Simulation summary

At the DFT (r2SCAN) level, Rh₃Mn₂Ge in Cmmm, no. 65 shows a formation energy of -0.6 eV atom⁻¹.
At the DFT (r2SCAN) level, Nb₆C₅N in P-31m, no. 162 shows an electronic DOS in a window of about ±0.4 eV centered on the Fermi energy of 0.405 states/eV per atom.
According to DFT (PBEsol), neutral interstitial magnesium (Mgᵢ) in HgCd₃Mg₂Te₆ in P-4m2, no. 115 (24-atom supercell, referenced to the pure elements) (remark: doubtful) has a formation energy of -0.3 eV.
According to DFT (r2SCAN), Y4CoPd in C2/c has a shortest interatomic distance of 2.693 Å.
According to DFT (r2SCAN), InAl₃Ru₄La₂B₂ in I4mm, no. 107 has a mean atomic volume of 17 Å^3/atom.
According to DFT (r2SCAN), substitutional copper on the manganese site (Cu_Mn) in FeMnTa₂ in P4/mmm, no. 123 (1 in every 8 substituted) has a lattice parameter a of 3.060 Å, a lattice parameter c of 6.093 Å, an avg. dopant–NN distance (8 neighbors) of 2.663 Å and a change in cell volume per atom of 0.430 %.
At the PET-MAD-S 1.6 (machine-learned potential) level, Al₂Au₂Sr in P4/nmm, no. 129 shows a formation energy of -0.7 eV atom⁻¹.
According to DFT (PBEsol), substitutional palladium on the tungsten site (Pd_W) in tetragonal tungsten trioxide in P4/ncc, no. 130 (1 in every 8 substituted) (remark: doubtful: the cell isn't fully relaxed) has a ΔE_sub of 10.9 eV.
According to DFT (PBEsol), Ru2SbAsS2 in P21 has a formation energy of -0.5 eV atom⁻¹.
At the DFT (r2SCAN) level, a neutral Zn vacancy (site 3 of 4) in Mg2CdZn4O7 in R3m (42-atom cell) shows a calculated largest spacing between adjacent energy levels near the Fermi level of 0.710 eV and a calculated ε(lowest unoccupied) − ε(highest occupied) of 0.000 eV.
According to r2SCAN+D3(BJ), SbTeBr in P3m1, no. 156 has an elastic stiffness constant C44 of 10.62 GPa and a Poisson's ratio (Voigt–Reuss–Hill average) of 0.253.
According to DFT (r2SCAN), a neutral As vacancy (4-fold site) in LaCoAs2 in I4/mmm (32-atom cell, from the pure elements) (remark: doubtful: the cells may differ in a second way, such as a distortion that only some of them made, so their differences needn't come from the stated change) has a formation energy of 3.4 eV.